Formula; Space group; System; Functional; Remark; Result
adsorbate-free m-HfO2(001); -; etch step HCl(g) → Cl (on 2 Hf) + H (on 1 O) (HCl splitting its H-Cl bond, starting over Hf and O), 1.06 nm² cell; HSE06-D3(BJ)//r2SCAN+rVV10; "not checked against measurements; the surface is metastable, as it has a lower form"; reaction energy (from the separated reactants to the product) -2.38 eV
GeSi3; P-4m2; Ir on Ge's site, an ordered alloy; r2SCAN with HSE06 band edges; "spin-orbit coupling matters here, and is left out; less sure for a partly filled d or f shell; this method missed its lab check"; "transition level above valence band (+1/0) 0.50 eV; transition level below conduction band (+1/0) 0.42 eV"
amorphous form of InGaZnO4; -; "In atom (bonded to 5 O and 1 H; to 6 O without the defect; 2.06 Å from the defect) (the lower in shift of 2 such) at an O vacancy holding two H (charge 0; as two H on metals; the missing O was bonded to 3 In and 1 Ga; nearest metals Ga at 1.7 Å, In at 2.1 Å, In at 2.3 Å, In at 2.6 Å and Zn at 3.4 Å)"; r²SCAN; "not checked against measurements; a learned potential made the glass; with the core hole its sign may differ"; "initial-state In 1s binding-energy shift (relative to its element's mean in the defect-free film) 0.18 eV; initial-state In 1s binding-energy shift (relative to the same atom without the defect) 0.41 eV"
hydroxylated MgO(111), with 13.1 bridging OH per nm²; -; "Mg atom (in HMgO; bonded to O, and to 3 O of the surface) of the adsorbed product of the step O-Mg(C5H5)* + H2O → O-Mg(OH)* + CpH (earlier: MgCp2 binds at O-H and loses Cp as CpH), coverage 1.09 per nm²"; r2SCAN ΔSCF on r2SCAN+rVV10 geometries; "its lab check passed, but had no case like this; its calibration, in a metal, may not carry over; the product may have lower forms"; core-level Mg 2p3/2 binding energy (from the vacuum level of the adsorbate-free surface, calibrated to one measured line) 52.38 eV
third transition state in the aqueous cleavage of the Si-O bond of Si(OH)3-OSi(OH)3 (a cluster model of SiO2) by acid hydrolysis with H3O⁺; -; "4 further explicit waters, etchant at 1 mol/L, associative path; at this point: H transfer"; ωB97M-V/SMD//B3LYP-D4; a structure keeps a stray imaginary mode; "Si-O Wiberg bond order (bond to the leaving group) 0.37; intrinsic atomic orbital charge on the central Si 1.89 e; intrinsic atomic orbital charge on the leaving O -0.85 e"
germanium (Ge); -; manganese substitutional, in its lowest form at each charge; DD-r2SCAN; -; "lowest principal value of the elastic dipole (positive if it expands the crystal) (charge 0) -0.5 eV; middle principal value of the elastic dipole (positive if it expands the crystal) (charge 0) -0.5 eV; highest principal value of the elastic dipole (positive if it expands the crystal) (charge 0) 5.9 eV"
bare TiN(100); -; "reaction [C4H9S]* + ZrCl4 → Cl* + [C4H9S]ZrCl3 at a full inhibitor layer of butanethiol (bound by BuSH → C4H9S* + ½ H2; 5.6 per nm²), 1.78 nm² cell"; rev-vdW-DF2//r2SCAN+rVV10; "not checked against measurements; from a constrained structure, not a true saddle; the reference layer relaxed to a lower form; the top may be a constrained point on the way into the layer"; "transition-state energy (relative to the separated reactants) 2.60 eV; activation barrier (from the adsorbed state) 2.89 eV"
the reaction N2H4* → NH2NH* + H* on Mo(110) precovered with 1.7 (CH3)3CN per nm²; -; 1.75 nm² cell; r2SCAN+rVV10//rev-vdW-DF2; the same calculation in rev-vdW-DF2 missed its lab check on clean surfaces' barriers; "activation barrier from the adsorbed reactant 0.53 eV; reverse activation barrier from the separately adsorbed products 1.97 eV"
a-SiO2 slab with 4.1 surface OH per nm²; -; "reaction O-H* + Hf(NEtMe)4 → O-Hf(NEtMe)3* + HNEtMe (Hf(NEtMe)4 = tetrakis(ethylmethylamido)hafnium) at a full inhibitor layer of trimethoxy(propyl)silane (bound by Si(nPr)(OMe)3 + H* → SiC5H13O2* + CH4O; 2.8 per nm²), 1.45 nm² cell, gas at 10 Pa"; transition-state theory on r2SCAN+rVV10; "not checked against measurements; from a constrained structure, not a true saddle; one patch of a glass that a learned potential made; the slab has a lower form; with estimated vibrations"; log10 of the prefactor of the reaction from the adsorbed state in s⁻¹ (250 °C) 8.7
amorphous In-Ga-Zn oxide (In:Ga:Zn = 1:3:2); -; "O atom (bonded to 2 Ga and 2 Zn; 2.94 Å from the defect) at an O vacancy (charge 0; the missing O was bonded to 1 In, 1 Ga and 1 Zn; nearest metals Zn at 1.5 Å, Ga at 1.6 Å, In at 2.5 Å, Ga at 3.1 Å and Ga at 3.1 Å)"; LAK on r2SCAN geometries; "such values missed their lab check; a learned potential made the glass"; quadrupole coupling C_Q of ¹⁷O -2.59 MHz
amorphous Al2O3 with 7.2 OH per nm²; -; inhibitor layer of pyrrole (bound by pyrrole + OH* → C4H4N* + H2O), 1.11 nm² cell; HSE06-D3(BJ)//r2SCAN+rVV10; "r2SCAN+rVV10 missed its lab check on layers' densities and losses; one patch of a glass that a learned potential made; sensitive to the site; the slab has a lower form; this layer may not form"; saturation coverage (until sites run out or further molecules gain over 0.6 eV less than the first) 2.7 molecules per nm²
ruthenium adatoms on the (0001) face of ruthenium; -; 1.02 nm² cell; RPBE//rev-vdW-DF2; "not checked against measurements; lies above a mixture of thinner and denser layers in rev-vdW-DF2"; "mean formation energy per adsorbate (3.9 per nm², against Ru(s)) 0.89 eV; mean formation energy per adsorbate (5.9 per nm², against Ru(s)) 0.71 eV; mean formation energy per adsorbate (7.9 per nm², against Ru(s)) 0.49 eV; mean formation energy per adsorbate (9.8 per nm², against Ru(s)) 0.43 eV; mean formation energy per adsorbate (11.8 per nm², against Ru(s)) 0.29 eV; mean formation energy per adsorbate (13.8 per nm², against Ru(s)) 0.18 eV"